Calculated properties

- HfFe₄Ge₂(100) surface (No. 136), 6.9 Å thick: HSE06 hybrid DFT computed band-gap energy 0.0 eV
- Cd3Zn3TeS3Se2 (Cm): HSE06 hybrid DFT average nearest-neighbor distance around S (CN = 4) 2.483 Å, average nearest-neighbor distance around Te (CN = 4) 2.656 Å
- NbCo₃Ni₃Al (No. 38), Ga replacing Al, 1/4 substitution: r2SCAN meta-GGA cell parameter a 4.148 Å, lattice constant b 4.994 Å, unit cell dimension c 8.995 Å, average distance from the impurity site to the 12 nearest atoms 2.554 Å, per-atom volume change ΔV/V0 0.111 %
- AuCu₅Sn₄ (No. 1), neutral Sn vacancy (site 2 of 4), 30-atom simulation cell: r2SCAN meta-GGA average outward movement of the atoms coordinating the defect site -0.385 Å, largest displacement of a host atom 1.317 Å
- Ti₃Rh₆Sn₂Ge (No. 71): DFT (PBEsol) D(E) averaged from about 0.4 eV below to about 0.4 eV above EF 0.526 states/eV per atom, Hill-averaged shear modulus GH 77.01 GPa, modulus of elasticity (Hill average) 205.8 GPa, highest Γ-point phonon frequency of the simulation cell 266.9 cm-1, E_mix (ref. TiRh₂Sn and TiRh₂Ge, both I4/mmm) -0.409 meV per atom, Poisson's ratio (Voigt–Reuss–Hill average) 0.336
- BaHfP₂O₈ (No. 12), As replacing O (site 3 of 3), 1/32 substitution: r²SCAN+rVV10 total spin moment per cell 1 Bohr magnetons, maximum site-projected spin moment 0.358 Bohr magnetons
- Sr2Ag (I4/mcm): HSE12s computed band-gap energy 0.0 eV
- delafossite PdCoO₂ (No. 166): DFT (PBEsol) D(E) averaged from about 0.4 eV below to about 0.4 eV above EF 0.301 states/eV per atom
- BaAg₂Al₂(100) surface (No. 129), 9.2 Å thick: HSEsol D(E) averaged from about 0.2 eV below to about 0.2 eV above EF 0.522 states/eV per atom
- MgLa5Sc2 (I4mm), neutral Sc-on-Mg antisite, 32-atom cell, from the pure elements: MACE-MPA-0 (machine-learned potential) (remark: doubtful: it relaxed to a cell whose proportions differ from the given one's by over 8%) energy of formation 0.1 eV
- cubic CaSiO₃ perovskite, Pd replacing Ca, dopant: Pd, 12.5%: r2SCAN meta-GGA (remark: doubtful: the cells may differ in a second way, such as a distortion that only some of them made, so their differences needn't come from the stated change) computed widest band gap in the vicinity of the Fermi level 4.108 eV, computed E_LUMO − E_HOMO 0.000 eV
- GaAl₂PSb₂(100) surface (No. 44), 4.2 Å thick: vdW-DF2 electron affinity 3.5 eV
- AgGa2Al3 (C2/m), (010) surface, 13.0 Å film: PET-OMAD-S (machine-learned potential) γ_surf 0.9 J/m2
- RbKCu₂H₄ (No. 216): r2SCAN meta-GGA (remark: doubtful: the cell's symmetry or starting geometry may have kept it from a lower structure) bulk modulus K 42 GPa
- Pd₅Ni₇ (No. 65): DFT (PBEsol) D(E) averaged from about 0.4 eV below to about 0.4 eV above EF 1.488 states/eV per atom, spin polarization near the Fermi level -59.68 %, maximum site-projected spin moment 0.796 Bohr magnetons
- Ti₄ZnGeC₂(11-20) surface (No. 187), 4.6 Å thick: PET-MAD-S 1.6 (machine-learned potential) γ_surf 2.5 J/m2
- CaYPd₄Al₂(11-20) surface (No. 187), 10.8 Å thick: HSE06 hybrid DFT work function 3.7 eV
- cubic Y2O3 (Ia-3), Cd substituting for Y (site 1 of 2), 1 in 16: DFT (PBEsol) energy of substitution 8.2 eV
- Fe₅W₃B₈ (No. 5): MACE-MPA-0 (machine-learned potential) atomic volume 9 Å^3/atom
- Fe₂Co₄CGe₂(101) surface (No. 139), 16.5 Å thick: r2SCAN meta-GGA (remark: doubtful) work function 4.7 eV
- Sc₃ZrSn₂N₂ (No. 156), Ti replacing Zr, 1/4 substitution: BEEF-vdW (remark: doubtful: it includes the strain energy of another functional's geometry) energy of substitution 0.4 eV
- CoCu3In6 (P3m1), neutral Co interstitial, 30-atom cell, from the pure elements: HSE06 hybrid DFT (remark: doubtful: it includes the strain energy of another functional's geometry) energy of formation -0.4 eV
- Ag₂FeSnSe₂S₂ (No. 7): DFT (PBEsol) (remark: not the ground state) heat of formation -0.2 eV per atom
- Ti₂VC₃(100) surface (No. 139), 7.5 Å thick: DFT (PBEsol) γ_surf 3.7 J/m2